Simulation summary

At the LAK with a full core hole on r2SCAN geometries level, an O atom (neighbours Ga at 1.79 Å (which has 4 O), Zn at 1.93 Å (4 O), Zn at 1.94 Å (4 O)) in amorphous InGaZnO₄ (defect-free, quenched sample 8, 1 eV broadening, energy scale calibrated to ZnO's measured peak) (remark: such values missed their lab check; a learned potential made the glass) shows a photon energy at which the O K-edge absorption cross section first reaches 0.25 Mb of 532.19 eV, an absorption-weighted mean photon energy ⟨E⟩ at the O K edge from 528 to 548 eV of 538.53 eV, an O K-edge XANES peak energy (peak 1 of 3) of 535.1 eV, an O K-edge NEXAFS peak energy (2nd peak out of 3) of 537.4 eV and a photon energy at the 3rd of 3 O K-edge absorption maxima of 545.6 eV.

At the r2SCAN with half a core hole level, an O atom (neighbours Ga at 1.86 Å (which has 4 O), In at 2.08 Å (5 O), In at 2.09 Å (5 O)) in amorphous 1:1:2 indium-gallium-zinc oxide (defect-free, quenched sample 3, 1 eV broadening, energy scale calibrated to ZnO's measured peak) (remark: such values missed their lab check; a learned potential made the glass) shows a photon energy at which the O K-edge absorption cross section first reaches 0.25 Mb of 532.24 eV, an absorption-weighted mean photon energy ⟨E⟩ at the O K edge from 528 to 548 eV of 538.45 eV, an O K-edge XANES peak energy (peak 1 of 3) of 534.3 eV, an O K-edge NEXAFS peak energy (2nd peak out of 3) of 535.9 eV and a photon energy at the 3rd of 3 O K-edge absorption maxima of 538.0 eV.

At the r2SCAN with half a core hole level, an O atom (neighbours Ga at 1.86 Å (which has 4 O), Zn at 1.95 Å (4 O), Zn at 2.00 Å (3 O), Zn at 2.24 Å (4 O); 2.69 Å from the defect) at an O vacancy (charge 0; the missing O was bonded to 4 Zn; nearest metals Zn at 1.6 Å, Zn at 1.7 Å, Zn at 1.8 Å, Zn at 1.9 Å and Zn at 2.7 Å) in amorphous 1:3:6 indium-gallium-zinc oxide (1 eV broadening, energy scale calibrated to ZnO's measured peak) (remark: such values missed their lab check; a learned potential made the glass) shows a photon energy at which the O K-edge absorption cross section first reaches 0.25 Mb of 531.89 eV, an absorption-weighted mean photon energy ⟨E⟩ at the O K edge from 528 to 548 eV of 538.75 eV, an O K-edge XANES peak energy (peak 1 of 3) of 535.6 eV, an O K-edge NEXAFS peak energy (2nd peak out of 3) of 537.9 eV and a photon energy at the 3rd of 3 O K-edge absorption maxima of 542.3 eV.

According to r2SCAN with half a core hole, an O atom (neighbours Ga at 1.84 Å (which has 4 O), Zn at 1.96 Å (4 O), In at 2.16 Å (6 O)) in amorphous In-Ga-Zn oxide (In:Ga:Zn = 3:1:2) (defect-free, quenched sample 1, rearranged to a lower form, 1 eV broadening, energy scale calibrated to ZnO's measured peak) (remark: such values missed their lab check; a learned potential made the glass) has a photon energy at which the O K-edge absorption cross section first reaches 0.25 Mb of 531.59 eV, an absorption-weighted mean photon energy ⟨E⟩ at the O K edge from 528 to 548 eV of 538.84 eV, an O K-edge XANES peak energy (peak 1 of 3) of 533.8 eV, an O K-edge NEXAFS peak energy (2nd peak out of 3) of 538.3 eV and a photon energy at the 3rd of 3 O K-edge absorption maxima of 546.8 eV.